Computed values

Task: estimate the transition-state theory on rev-vdW-DF2//r2SCAN+rVV10 result for the reaction O-AlMe2* + H2O → O-AlMe(OH)* + CH4 (co-reactant's ligand exchange; following O-H* + AlMe3 → O-AlMe2* + CH4; the grafted Al is bonded to one O and one OH of the surface) on α-cristobalite SiO2(101) with 4.9 single silanols per nm² (1.63 nm² cell) (remark: r2SCAN+rVV10 missed its lab check on barriers).
Answer: log₁₀ of the rate of crossing the barrier from the gas, per free site, in s⁻¹, at p = 1 Torr and T = 200 °C 4.5, log₁₀ of the rate of crossing the barrier from the gas, per free site, in s⁻¹, at p = 1 Torr and T = 300 °C 4.1, log₁₀ of the rate of crossing the barrier from the gas, per free site, in s⁻¹, at p = 1 Torr and T = 400 °C 3.7, log₁₀ of the first-order rate constant for reaction from the adsorbed state, in s⁻¹, at 100 °C 3.9, log₁₀ of the first-order rate constant for reaction from the adsorbed state, in s⁻¹, at 200 °C 5.4 and log₁₀ of the first-order rate constant for reaction from the adsorbed state, in s⁻¹, at 300 °C 6.5

Task: estimate the PBE0-D3(BJ)//ωB97X-D3(BJ) result for the gas-phase dissociative electron attachment e⁻ + Al(SiMe3)Cl2 → AlCl2 + SiMe3⁻ (remark: not checked against measurements).
Answer: thermochemical threshold at 0 K 2.27 eV

Q: What does ωB97M-V/SMD//B3LYP-D4 with 12 explicit outer waters and a learned potential's vibrations give for the aqueous conversion of [Zn(C2O4)2(H2O)]²⁻ (trigonal bipyramidal, singlet, ligand bound by 4 carboxyl O) to [Zn(C2O4)2(H2O)2]²⁻ (octahedral, singlet, ligand bound by 4 carboxyl O) (balanced by liquid water; ligand, in any protonation state: oxalate) (remark: not checked against measurements; unsure by about 10 kJ/mol)?
A: The standard-state Gibbs free energy change (25 °C) is 0.0 kJ/mol.

Task: estimate the r2SCAN+rVV10 result for Hf<sub>0.5</sub>Zr<sub>0.5</sub>O<sub>2</sub>:Sc (Pca2₁, 6.25% cation-site substitution, 1.56% of O sites vacant for charge balance) ((111) film, +1% biaxial strain, one Hf<sub>15</sub>Zr<sub>15</sub>Sc<sub>2</sub>O<sub>63</sub> SQS).
Answer: mass density 7.876 g/cm^3 and effective polar vibrational mode frequency 297 cm-1